Simulation summary

zinc-blende InP (space group F4̄3m, No. 216), hydrogen–selenium complex (Hᵢ–Se_P), charge 0, atom: P with 4 In at 2.53 to 2.57 Å, 3.1 Å from the defect by PBEsol ΔSCF on r2SCAN geometries (remark: such values missed their lab check, which had only other elements; one k-point can split like atoms by about 0.3 eV) => core-level P 2p binding-energy shift (relative to the perfect crystal) -0.14 eV